Simulation summary

r2SCAN run on Rh5PdGa6 (Immm, orthorhombic) finished: absorption of a small sphere in water (400 to 700 nm) = 18 μm²/μm³, absorption of a small sphere in water (700 to 1350 nm) = 7.5 μm²/μm³
r2SCAN run on HfGe (Fm-3m, cubic) finished: unscreened plasma energy of free electrons = 3.27 eV, lowest plasmon = 18.43 eV, sunlight absorbed by an opaque piece = 48 %, daylight through a 10 nm film = 25 %, mean interband ε2 from 800 to 2500 nm = 28